DFT results

DFT-r2SCAN gives Ca3SbN [Pm-3m] a gap slope with pressure of -27.1 meV/GPa, a computed gap slope with log volume of 1.70 eV, a computed least direct gap slope with log volume of 1.70 eV and a hydrostatic bulk modulus of 62.7 GPa.

DFT-r2SCAN predicts that Ni2Cu3In [P6/mmm] has an electrons per atom (filled shells, Ni 3d) of 8.9, a band centre from the Fermi level (filled shells, Ni 3d) of -1.60 eV, an electrons per atom (filled shells, Cu 3d) of 9.8, a band centre from the Fermi level (filled shells, Cu 3d) of -2.99 eV, an electrons per atom (filled shells, In 5s) of 1.3 and a band centre from the Fermi level (filled shells, In 5s) of -5.93 eV.